Computed values

PbCd4S4Se (I-4m2) by SevenNet-l3i5+D3(BJ) (machine-learned potential) (remark: without LO-TO splitting) → highest Γ-point phonon frequency 265 1/cm
cadmium zinc oxide (CdZnO2) (No. 160), +3% biaxial strain in the (10-10) plane, other dimensions held by DFT-PBE (remark: without LO-TO splitting) → highest Γ-point phonon frequency 465 1/cm
gallium aluminum antimonide (GaAlSb2) (No. 160), -1% biaxial strain in the (0001) plane by DFT-PBEsol (remark: without LO-TO splitting) → highest Γ-point phonon frequency 320 1/cm
rubidium tantalum chloride (Rb2TaCl6) (No. 225) by DFT-r2SCAN (remark: without LO-TO splitting) → highest Γ-point phonon frequency 345 1/cm